DFT results

Crystal & Symmetry & Method & Result \\
\hline
tetragonal ordered Mg0.5Zn0.5O & I-42d & PBE+D3(BJ) & volume 12.1 Å³/atom \\
YIn2GaSb4 & Pmm2 & MACE-MPA-0 (machine-learned potential) & lowest optical phonon at the zone centre (negative if imaginary) 13.57 cm⁻¹ \\